Crystal, Space group, Case, Theory, Remark, Result
Hf2RuSi2, P4/mbm, "(100) surface, 18.8 Å film", DFT-r2SCAN, -, specific surface energy 2.44 J m-2
RhNb, Pmma, -, DFT-PBEsol, -, enthalpy of formation -0.43 eV/atom
Hf₃S₄Se₂, P31m, "neutral interstitial S (Sᵢ), 27-atom cell", HSE06+D3(BJ), -, calculated largest energy gap near the Fermi level 1.676 eV; calculated highest occupied to lowest unoccupied eigenvalue gap 1.676 eV
(100) Al₃Ga₂PAs₄ surface, Imm2, 8.0 Å film, r²SCAN+SOC, doubtful: it includes the strain energy of another functional's geometry, specific surface energy 0.82 J m-2